Calculated properties

crystal; space group; system; method; distance from the Ir atom to its nearest neighbour, N (charge -1) [Å]; displacement of the Ir atom from the lattice site (charge -1) [Å]; distance from the Ir atom to its nearest neighbour, N (charge -2) [Å]; displacement of the Ir atom from the lattice site (charge -2) [Å]; distance from the Ir atom to its nearest neighbour, N (charge -3) [Å]; displacement of the Ir atom from the lattice site (charge -3) [Å]
Al7BN8; Cm; Ir on B's site, an ordered alloy; HSE06; 2.13; 0.08; 2.14; 0.37; 2.19; 0.53